DFT results

When a Ga atom (bonded to 3 Cl, and to Si of the surface) of intact adsorbed GaCl3 on pristine (010) facet of Pnma NiSi (smallest lattice constant b) (coverage 0.89 per nm²) is calculated with r²SCAN+rVV10 (remark: the thin slab distorts; the surface is metastable, as it has a lower form; partly dissociated, with a bond stretched by over 18%; at best metastable, as a reacted form is lower), the shortest Ga–Cl bond is 2.14 Å, the longest Ga–Cl bond is 2.49 Å, the r(Ga_ads–Si_surf) is 2.40 Å and the vertical distance above the highest heavy atom of the adsorbate-free surface is 2.2 Å.